Computed values

According to r²SCAN+D3(BJ), AsCsH2 in Amm2 has a volume of 23.1 Å³/atom.
According to HSE06 hybrid DFT, B2C2Mg in Pnnm (+1.8% shear strain between [010] and [001]) has a computed band gap of 2.26 eV.
According to mBEEF, Au2CaLa in Fm-3m has a volume of 25.2 Å³/atom.
At the r²SCAN50 level, CSi in Pnnm shows a computed direct gap E_g,dir of 5.329 eV. When CSi (3C, F-43m) is measured, the smallest direct gap is 6.0 eV (298 K).